Calculated properties

Within harmonic transition-state theory on rev-vdW-DF2, the reaction MoBr4* → MoBr3* + Br* on Mo(110) precovered with 5.3 I per nm² (1.12 nm² cell) (remark: this method missed its lab check on clean surfaces' barriers; the layer rearranges into a higher form than its reference, and a lower one may exist; the barrier may be too high, as the path starts above the reactants' lowest state; the barrier may be too low, as DFT didn't follow the whole path) is found to have a log10 of the forward rate constant in s⁻¹ at 200 °C of -0.8, a log10 of the forward rate constant in s⁻¹ at 300 °C of 1.5, a log10 of the forward rate constant in s⁻¹ at 400 °C of 3.2 and a log10 of the reverse rate coefficient in s⁻¹ per surface site at 300 °C, for unit coverages of the reacting species of -5.3.

Within harmonic transition-state theory on rev-vdW-DF2, the dissociation step *CH₃C(C)C(C)(CH₃)O → *CH₃C(C)C(CH₃)O + *C on the (0001) facet of Ru (remark: this method missed its lab check on barriers) is found to have a log10 of the forward rate constant in s⁻¹ at 200 °C of 5.7, a log10 of the forward rate constant in s⁻¹ at 300 °C of 7.1, a log10 of the forward rate constant in s⁻¹ at 400 °C of 8.1 and a log10 of the reverse rate coefficient in s⁻¹ per surface site at 300 °C, for unit coverages of the reacting species of 1.1.